First-principles data

amorphous InGaZnO4 of low density (5.24 g/cm³), Ga atom (bonded to 5 O at 1.84 to 2.21 Å), defect-free, quenched sample 1 by DFT (r2SCAN) (remark: such values missed their lab check; a learned potential made the glass) => quadrupole coupling C_Q of ⁷¹Ga -17.2 MHz, field-gradient asymmetry η 0.74
OH-terminated amorphous HfO2 (6.7 OH nm⁻²), reaction BuPO3H2 → O2P(OH)Bu* + H* (by O-H scission; BuPO3H2 = butylphosphonic acid), 1.19 nm² surface unit cell, gas-phase pressure of 10 Pa by transition-state theory on r²SCAN+rVV10 (remark: this method missed its lab check on sticking probabilities; a lower path may exist; one patch of a glass that a learned potential made; the product can fall back, so it assumes a further step that takes 1 s; with estimated vibrations) => log10 of the net rate per site in s⁻¹, ignoring competing reactions (150 °C) -0.9, log10 of the net rate per site in s⁻¹, ignoring competing reactions (250 °C) -1.0, log10 of the net rate per site in s⁻¹, ignoring competing reactions (350 °C) -1.1, log10 of the net rate per site in s⁻¹, ignoring competing reactions (450 °C) -2.4
Si (silicon) in No. 227, compression ∥ [111], all other σij = 0 by DFT (r2SCAN) => transverse strain (perpendicular to the load and to [1-10], at 12% compressive strain) 2.5 %, transverse strain (perpendicular to the load and to [1-10], at 14% compressive strain) 2.9 %, transverse strain (perpendicular to the load and to [1-10], at 16% compressive strain) 3.4 %, transverse strain (perpendicular to the load and to [1-10], at 18% compressive strain) 3.8 %, transverse strain (perpendicular to the load and to [1-10], at 19.4% compressive strain) 4.2 %, transverse strain (perpendicular to the load and to [1-10], at 20% compressive strain) 4.4 %
clean W(110), O atom (in CO; bonded to C, and to W of the surface) of the adsorbed product of the step Ru(dmbd)(CO)3 → Ru(dmbd)(CO)2* + CO* (dmbd = 2,3-dimethylbutadiene), θ = 0.88 nm⁻² by r²SCAN on r²SCAN+rVV10 geometries (remark: the product may have lower forms) => Bader charge of O (ground state) -1.19 e, Bader charge of O (with the core hole, counting its charge) -0.78 e, adsorbate's gain of Bader electrons with the core hole (which overstates the charge transfer) 0.90